Within DFT-PBE, trirutile lithium hexafluorotitanate (under uniaxial strain of -1.5% in the [100] direction, other dimensions fixed) is found to have a static permittivity of 10.

Within SCAN, TlTaO4 (space group Cmc21) (remark: doubtful: it includes the strain energy of another functional's geometry) is found to have an energy of formation of -2.1 eV/atom.